Calculated properties

1. 4H-Si [P63/mmc]: DFT-LDA G_VRH 64.81 GPa, VRH Young's modulus 159.0 GPa, elastic tensor component C11 192.1 GPa, elastic tensor component C12 56.90 GPa, elastic tensor component C13 40.44 GPa; vs observed: Si (Fd-3m): Young's modulus 165 GPa; Si (phase not stated): shear modulus 66.5 GPa (isotropic average)
2. tetragonal bismuth oxyiodide: PBE+D3(BJ) G_VRH 21.77 GPa, VRH Young's modulus 54.15 GPa, elastic tensor component C11 102.5 GPa, elastic tensor component C12 42.11 GPa, elastic tensor component C13 16.93 GPa